At the r2SCAN+rVV10 level, Cu1 K1 S1 [#62] shows an E_f of -0.83 eV atom⁻¹.
According to r²SCAN, Y6ScS8 [Fm-3m] has an E_f of -2.33 eV atom⁻¹.
At the r²SCAN level, Be1 Cd1 Te2 [#115] shows an E_f of -0.46 eV atom⁻¹.
According to PBEsol, PaAu2Sn [Fm-3m] has an E_f of -0.42 eV atom⁻¹.
According to r2SCAN+rVV10, Hg2 In4 P5 Se1 [#8] has an E_f of -0.19 eV atom⁻¹.
According to r²SCAN, Co1 Pa1 Sn1 [#216] has an E_f of -0.39 eV atom⁻¹.
According to r²SCAN, K2ZrSi3O9·H2O [P212121] has an E_f of -2.73 eV atom⁻¹.
At the r²SCAN level, La1 Pt1 Sb3 [#57] shows an E_f of -0.84 eV atom⁻¹.
According to r²SCAN, Na3Ge [P42/mnm] has an E_f of -0.07 eV atom⁻¹.
According to r²SCAN, Sm6MoO12 [R-3] has an E_f of -3.46 eV atom⁻¹.
At the r²SCAN level, Na4 Nb1 O4 [#13] shows an E_f of -2.12 eV atom⁻¹.
At the r²SCAN level, Zn2SiAs5 [I-42m] shows an E_f of -0.11 eV atom⁻¹.
At the HSEsol level, Ag2 Cl6 Ga2 Hg3 S2 [#2] shows an E_f of -0.75 eV atom⁻¹.
At the r2SCAN+rVV10 level, As2S3 [Pmn21] shows an E_f of -0.15 eV atom⁻¹. Measurements on As2S3 (orpiment, P21/c) find a formation enthalpy of -88.7 kJ/mol, or -0.184 eV/atom (single crystal, 298 K).
At the HSE06 level, Ge1 Si8 [#11] shows an E_f of 0.04 eV atom⁻¹.
According to r2SCAN+U, Mn4 Ni1 O5 [#87] has an E_f of -1.81 eV atom⁻¹.
According to r²SCAN, Co1 Zn3 [#187] has an E_f of 0.03 eV atom⁻¹.
According to r²SCAN, Ge2 V1 [#180] has an E_f of -0.13 eV atom⁻¹.
According to r2SCAN+rVV10, Bi2 Si1 Te4 [#166] has an E_f of -0.10 eV atom⁻¹.
At the r²SCAN level, Sr2AlRhO6 [P63mc] shows an E_f of -2.39 eV atom⁻¹.
At the r2SCAN+rVV10 level, Zn2PI [I-42d] shows an E_f of -0.43 eV atom⁻¹.
At the r2SCAN+rVV10 level, Cu3 Na3 S2 Se1 [#63] shows an E_f of -0.68 eV atom⁻¹.
According to r²SCAN, MnFeNi2B4 [Pmm2] has an E_f of -0.29 eV atom⁻¹.
At the r²SCAN level, Ba1 Cs1 O20 Rb5 Si8 [#6] shows an E_f of -2.81 eV atom⁻¹.